Calculated properties

According to PBEsol + harmonic transition-state theory on rescaled r2SCAN geometries and vibrations, migration of the Ar interstitial in Ni3Si (nickel silicide) (space group No. 221) (in its equilibrium configuration Ar kicks out a host Si atom and occupies its site) (remark: not checked against measurements; the lowest interstitial has a host atom off its site, which may take a high barrier to reach; in the undisturbed crystal it would dissolve less, bind to vacancies more strongly and perhaps move faster; the small cell strains the interstitial, raising its energy; the small cell strains the saddle, raising its energy; most of the impurity would be trapped at vacancies, so a measured diffusivity would be lower; reaching this path from the most stable site may cost more) has a base-10 logarithm of the diffusivity D (m²/s) at 100 °C of -13.8, a base-10 logarithm of the diffusivity D (m²/s) at 400 °C of -11.3, a base-10 logarithm of the diffusivity D (m²/s) at 800 °C of -10.2, an apparent activation energy of the diffusion coefficient at 400 °C of 0.42 eV and a log10 D0 (D0 in m²/s, T = 400 °C) of -8.2.
At the rev-vdW-DF2 level, RuCl4(ads) → RuCl3(ads) + Cl(ads) on Ru(0001) at a Zn precoverage of 15.7 nm⁻² (supercell area of 1.02 nm²) (remark: this method missed its lab check on clean surfaces' barriers) shows a reaction barrier measured from the adsorbed reactant of 0.65 eV, an apparent activation barrier, referenced to the gas-phase reactant of -3.14 eV and an ETS(covered) − ETS(clean), both relative to the gas phase of 2.77 eV.
According to r2SCAN+rVV10, the reaction F* + H* → HF(g) (recombinative desorption) at an adatom and the nearest rest atom (Ge-F and Ge-H) on otherwise clean Si(111)-2×2 with adatoms (1.54 nm² cell) has a zero-point vibrational energy correction to the barrier height of -0.10 eV and a ΔE_ZPE of the reaction, with the products at infinite separation of -0.02 eV.
According to r2SCAN ΔSCF, a pair made of an Ag-on-Zn substitution and a F-on-O substitution in ZnO (zinc oxide) (charge 0, atom: F with 3 Zn at 2.07 to 2.09 Å and 1 Ag at 2.55 Å, part of the defect) (remark: such values missed their lab check, which had only other elements) has a F 1s core-level shift with respect to F_O in the +1 charge state of -0.64 eV, an initial-state contribution to the F 1s core-level shift relative to substitutional F on the O site in charge state +1 of -0.69 eV and a core-hole screening contribution to the F 1s binding-energy shift with respect to substitutional F_O with charge +1 of 0.05 eV.
At the r2SCAN meta-GGA level, an O atom (bonded to 3 In and 1 Zn; 2.59 Å from the defect) at interstitial H (charge +1; as a hydroxyl; nearest metals In at 2.5 Å, In at 2.6 Å, In at 2.7 Å, In at 2.8 Å and In at 3.2 Å) in amorphous indium-zinc oxide (5:1 In:Zn) (remark: such values missed their lab check; a learned potential made the glass) shows a ¹⁷O quadrupolar coupling constant C_Q of -2.10 MHz and a ηQ of 0.75.
At the r2SCAN meta-GGA level, an In atom (with a share of the trapped electrons; neighbours O at 2.11, 2.15, 2.17 and 2.23 Å; nearest metal In at 2.93 Å; 2.76 Å from the defect) at interstitial H (charge -1; as a hydroxyl; nearest metals In at 2.5 Å, In at 2.7 Å, In at 2.8 Å, Ga at 2.8 Å and Ga at 2.9 Å) in a-In–Ga–Zn–O with cation ratio In:Ga:Zn = 10:1:1 (remark: not checked against measurements; a learned potential made the glass; it may ionize in a larger cell; metals trap two of the electrons, and in HSE06 such forms are almost never as stable as charge +1; without the cell's charged background, about 0.2 eV higher per unit of positive charge; with the core hole its sign may differ) shows an initial-state In 1s core-level binding energy shift relative to the In average in the defect-free film of 0.34 eV and an In 1s BE shift (initial state only, same atom, defective minus pristine) of 0.28 eV.
According to B3LYP-D4/C-PCM, the first reaction intermediate in the scission of the Ge–O linkage of Ge(OH)–OGeOH (modelling GeO) by HF assisted by H3O⁺ in water (3 further explicit waters, etchant at 1 mol/L, its parts already together, associative path; at this point: adduct) has an internuclear distance of the scissile Ge–O bond to the leaving group of 1.835 Å.
At the harmonic transition-state theory on RPBE//rev-vdW-DF2 level, the reaction Co(CH3N(CH3)CH2CHN(CH3)CH3)Cl* → CoCl* + CH3N(CH3)CH2CHN(CH3)CH3* on Co(0001) (remark: an earlier saddle may be higher) shows a log₁₀ of the forward rate constant kf (s⁻¹) at 200 °C of 4.2, a log₁₀ of the forward rate constant kf (s⁻¹) at 300 °C of 5.8 and a log₁₀ of the forward rate constant kf (s⁻¹) at 400 °C of 6.9.
According to DD-PBE0 on HSE06 geometries, a Be-on-In substitution in bixbyite In2O3 (space group No. 206) (charge 0, spin 1/2, on the In site with 6 O at a mean 2.19 Å, about C1 symmetry, nucleus: Be with 3 O at 1.60 to 1.66 Å, part of the defect, 2.99 Å from the atom with the most spin) (remark: a lower, rearranged state exists) has a ⁹Be Fermi contact parameter of 0.46 MHz, an axial component b of the beryllium-9 hyperfine tensor (A∥ = A_iso + 2b) of -0.36 MHz, an e²qQ/h (⁹Be) of 1.98 MHz and a spin density integrated over the atom's Voronoi cell of -0.003 electrons.
According to transition-state theory on r2SCAN+rVV10, the reaction Si-O + HF → Si-F + H-O of one molecule with one Si-O bond in amorphous Y2Si2O7 (at one 1.64 Å bond picked as typical, with the attacked Si bonded to 4 O, and the leaving O to 2 Si at an angle of 134° to the bond) (remark: not checked against measurements; a learned potential made the glass; other bonds change too; the search is unsure in glasses with a metal; includes the molecule's move from another atom, where it may react more easily; rough, as the saddle's unstable mode wasn't resolved; leaves out any barrier to the bond's final parting; no tunnelling or back reaction) has a log10(k/s⁻¹) at 400 °C, with the molecule already next to the bond of 11.9 and a log10(k/s⁻¹) at 900 °C, with the molecule already next to the bond of 12.5.
According to RPBE//r2SCAN+rVV10, the reaction Sc* + 3 F* + 3 HNMe2(g) → Sc vacancy + Sc(NMe2)3(g) + 3 HF(g) at a top Sc atom (originally bonded to 5 F) on ScF3(100) (5-fold-coordinated site) (1.62 nm² supercell) (remark: r2SCAN+rVV10 missed its lab check on which materials etch; includes a rearrangement of the surface; the vacancy's form may be peculiar to r2SCAN+rVV10) has a ΔE_rxn per atom removed (overall reaction) of 8.91 eV.
At the binary-encounter-Bethe (BEB) theory on G0W0 levels//ωB97X-D3(BJ) level, gaseous As(NH2)(OtBu)2 (name: aminobis(tert-butoxy)arsine) (remark: this method missed its lab check) shows a peak electron-impact total ionization cross section (TICS) of 33.6 Å².
According to r2SCAN meta-GGA, a pair made of an O-on-Se substitution and a P-on-Se substitution in 2H-WSe2 (2H polytype, at the measured lattice, charge 0, C1 symmetry, local vibrational mode: the 3rd highest of 7) has a KE(defect O)/KE(mode) of 0.96, a kinetic energy distribution (KED) fraction for one tungsten atom 2.07 Å from the defect's oxygen of 0.02 and an inclination to the c axis of the motion of the oxygen atom in the defect of 87 deg.
According to RPBE on r2SCAN+rVV10 geometries, a ferroelectric o-phase (Pca21) Hf0.5Zr0.5O2 (001) layer between two grounded Ta-terminated TaN (111) contacts (8 cation layers thick, ordered alloy, rock-salt TaN strained to match the film, abrupt interfaces, single domain, polarization referenced to cubic fluorite, 1/2 extra H per outermost cation at the top interface, polarization pointing toward that interface) (remark: not checked against measurements; an electrode reconstructed; an electrode reconstructed in the reference capacitor; includes any change in the interface's reconstruction) has a H incorporation energy at the interface vs. the stoichiometric interface and H2 at 0 K (uncorrected) of -0.77 eV per H added.
According to RPBE//r2SCAN+rVV10, the etch step (*O)SiF3 + CH3F(g) → *OCH3 + SiF4(g) (CH3F breaking the last Si-O back bond; once the site has reacted with 2 HF) on a-SiO2 surface at a coverage of 4.1 F nm⁻² (four-coordinate Si site, Si-F = 1.56/1.57/1.57 Å and Si-O = 1.60 Å in the initial state, 1.60 Å bond dissociates, 1.45 nm² periodic cell) (remark: r2SCAN+rVV10 missed its lab check on barriers; one patch of a glass that a learned potential made; one site of one small amorphous model; the surface is metastable, as it has a lower form) has an Ea (from the adsorbed state) of 3.60 eV, a saddle-point energy relative to the separated-reactant asymptote of 3.45 eV and an activation energy of the reverse reaction starting from the adsorbed products of 3.18 eV.
At the LAK ΔSCF on r2SCAN geometries level, an O atom (neighbours Ga at 1.90 Å (which has 4 O), Zn at 2.06 Å (4 O), In at 2.10 Å (4 O), In at 2.29 Å (5 O); 2.2 Å from the defect) at an O vacancy (charge +2; the missing O was bonded to 2 In, 1 Ga and 1 Zn; nearest metals In at 2.1 Å, Zn at 2.3 Å, Ga at 2.5 Å, In at 2.7 Å and In at 3.4 Å) in a-In–Ga–Zn–O with cation ratio In:Ga:Zn = 4:2:3 (remark: not checked against measurements; a learned potential made the glass; without the cell's charged background, about 0.2 eV higher per unit of positive charge) shows an O 1s binding energy relative to the average for oxygen in the defect-free film of 0.83 eV.
According to optB88-vdW//rev-vdW-DF2, the reaction Rh(EtCp)(cod)* → Rh(cyclo[CCH2CH2CHCHCH2CH2CH])(EtCp)* + H* on Rh(211) precovered with 7.9 O per nm² (1.78 nm² cell, cod: 1,5-cyclooctadiene) (remark: the same calculation in rev-vdW-DF2 missed its lab check on clean surfaces' barriers; the layer rearranges into a higher form than its reference, and a lower one may exist; it binds differently on the clean surface) has an ETS(covered) − ETS(clean), both relative to the gas phase of 1.84 eV.
At the DFT (PBEsol) level, antipolar Pbca-HfO2 with 6.25% of the host cations replaced by neodymium and 1.56% of the oxygen sites left vacant to compensate (epitaxially strained to the (111) plane of the polar phase at +2% biaxial strain, in its own lowest-energy orientation, single Hf30Nd2O63 SQS) (remark: not checked against measurements) shows a shortest cell edge in the pseudocubic setting of 5.089 Å, a length of the middle pseudocubic axis of 5.101 Å and a longest pseudocubic lattice constant of 5.277 Å.
According to HSE06 on r2SCAN geometries, an excess Tl atom dissolved in porous OSG (SiCOH) at two methyl groups per three Si (charge state +1, averaged over cells) (remark: not checked against measurements; the glass is a bond-switching model; a saddle is unconfirmed) has a ΔE‡ for 10 Å migration from the lowest-energy site of 0.36 eV.
According to r2SCAN+rVV10 with HSE06 band edges, a Ga-on-Bi substitution in alpha-Bi2Se3 (using elemental reference phases for the atomic chemical potentials) (remark: not checked against measurements) has a formation energy for EF in the middle of the band gap of 0.03 eV and a q minimizing the formation energy E_f(q) at EF = Eg/2 above the VBM of 0.00 e.
At the DD-RSH-CAM level, a F interstitial defect in rhombohedral LaAlO3 (remark: r2SCAN misplaces the host's 4f levels; a lower state may be missing; the host's gap may be too wide; this method missed its lab check) shows a (+/−) transition level above the valence band of 3.39 eV and a (+/−) transition level below the conduction band of 3.03 eV.
At the harmonic transition-state theory on RPBE//rev-vdW-DF2 level, the surface step SiH3CH3* → SiH2CH3* + H* on the Ni termination of δ-Ni2Si(100) (cell axes b < a < c) covered beforehand with 2.9 PF3 per nm² (supercell area of 1.05 nm²) (remark: the layer rearranges into a higher form than its reference, and a lower one may exist) shows a log10 of the reverse rate coefficient in s⁻¹ per surface site at 300 °C, for unit coverages of the reacting species of 7.3 and a common logarithm of the reaction probability per surface collision from the gas phase at 300 °C, layer blocking not included of -0.3.
At the HSE06 hybrid DFT level, F on C's site next to Sc on Si's site in 4H-SiC (space group P63mc) (4H polytype, charge +1, spin 1/2, on the hexagonal site of C and the quasi-cubic site of Si, about Cs symmetry, nucleus: Si with 4 C at 1.87 to 1.90 Å, 2.89 Å from the atom with the most spin) (remark: the isotropic part lacks core polarization) shows a weakest principal silicon-29 hyperfine coupling of -35.2 MHz, an intermediate-magnitude principal value of the ²⁹Si hyperfine tensor of -36.5 MHz and a ²⁹Si principal hyperfine coupling constant of largest magnitude of -47.0 MHz.
At the r2SCAN meta-GGA level, Be diffusion by exchange with a vacancy in ZrN (zirconium nitride) (space group No. 225) (N sublattice, paired with V_N, rich limits at the elemental references or the onset of spontaneous vacancy formation, other compounds not considered) (remark: this method missed its lab check; diffusion in real samples may be far faster) shows an activation energy of diffusion with equilibrium vacancies, Zr-rich of 3.38 eV and an activation energy of diffusion with equilibrium vacancies, N-rich of 5.60 eV.
According to HSE06 ΔSCF on r2SCAN+rVV10 geometries, a surface Si atom (bonded to 3 N, and to C of the adsorbate; 0.3 Å below the adsorbate-free surface's top heavy atom) beside intact adsorbed hexafluoroacetylacetone (enol) on bare β-Si3N4(0001) (coverage 0.67 per nm²) (remark: its lab check passed, but had no case like this; the surface is metastable, as it has a lower form; at best metastable, as a reacted form is lower) has a Si 2p3/2 BE (vs. E_vac of the adsorbate-free surface, one-point calibration to experiment) of 107.49 eV and a Si 2p3/2 core-level shift with respect to the substrate line of 0.67 eV.
According to RPBE on rescaled rev-vdW-DF2 geometries, outward diffusion of H at the Si/Ti-terminated Ti5Si3(0001) surface (2.1 H atoms/nm², from its most stable site up to 2.15 Å deep to that on the surface) (remark: not checked against measurements) has an Ea (overall, without ZPE) of 0.00 eV.
At the rev-vdW-DF2 level, a HI adsorbate on Al-terminated RuAl(100) bearing 13.0 O atoms nm⁻² (supercell area of 1.07 nm²) (remark: the surface itself rearranges; the layer rearranges into a lower form than its reference; the layer has a lower arrangement that the search missed; may include a further rebuilding of the surface) shows an iodine–hydrogen bond length in the adsorbate of 1.64 Å.
According to transition-state theory on HSE06-D3(BJ)//r2SCAN+rVV10, the reaction H2S(g) → SH* + H* (dissociative adsorption; SH goes to the Ga atom and H to the P atom) at two bonded surface atoms (bare Ga and bare P) on clean GaP(110) (1.25 nm² cell) (remark: r2SCAN+rVV10 missed its lab check on barriers) has a common logarithm of the reaction rate in s⁻¹ per open site under 1 Torr of reactant gas at 400 °C of 3.0, a common logarithm of the reaction rate in s⁻¹ per open site under 1 Torr of reactant gas at 550 °C of 3.0, a common logarithm of the reaction rate in s⁻¹ per open site under 1 Torr of reactant gas at 700 °C of 2.9, a base-10 logarithm of the forward reaction rate constant (s⁻¹) from the adsorbed complex at 400 °C of 6.4, a base-10 logarithm of the forward reaction rate constant (s⁻¹) from the adsorbed complex at 550 °C of 7.6 and a base-10 logarithm of the forward reaction rate constant (s⁻¹) from the adsorbed complex at 700 °C of 8.5.
According to r2SCAN+rVV10 on r2SCAN geometries, one impact of a neutral 25 eV Ar atom on Cu(100) without adsorbates (normal incidence, impact parameters 0.95 Å and 1.75 Å to two topmost Cu atoms, T = 0 K, at maximum force on the projectile) (remark: not checked against measurements; one trajectory, not a mean) has a potential energy referenced to the undisturbed surface and a distant projectile of 11.74 eV.
According to r2SCAN ΔSCF on HSE06 geometries, an O atom (bonded to 3 Al at 1.79 to 1.85 Å; 2.6 Å from the defect's centre; 1.1 Å into the amorphous Al2O3 from the interface at the N face (000-1) of GaN) at an N vacancy (charge +1; 0.9 Å into the GaN from the interface at the N face (000-1) of GaN) in a stack of Al2O3 on (0001)-oriented GaN (remark: atoms' shifts narrowly missed their lab check; one small model of the interface; the glass has partly ordered) has an oxygen 1s binding energy minus its average over the interior of the amorphous Al2O3 lacking the defect of 1.07 eV.
At the rev-vdW-DF2 level, CH3 adsorbed on the Ir(111) surface with 1.9 preadsorbed acetylacetonate ligands per nm² (1.61 nm² cell, acac: acetylacetonate) (remark: this method missed its lab check on clean surfaces) shows an Ead (negative = bound) of -2.22 eV.
According to r2SCAN+rVV10//rev-vdW-DF2, the reaction SiHCl3* → SiCl3* + H* on Si-terminated tetragonal MoSi2(112) precovered with 2.4 (CH3)3CN per nm² (supercell area of 1.65 nm²) (remark: the same calculation in rev-vdW-DF2 missed its lab check on clean surfaces' barriers; the barrier may be too low, as DFT didn't follow the whole path) has a reaction barrier measured from the adsorbed reactant of 0.71 eV and an apparent activation barrier, referenced to the gas-phase reactant of 0.34 eV.